{"compound": "AlMnCu2 Heusler alloy", "space_group": "Fm-3m, cubic", "method": "PBEsol", "electron-phonon resistivity at 300 K [micro-ohm cm]": 6.4, "experiment": "resistivity = 7 μΩ cm (Heusler)"}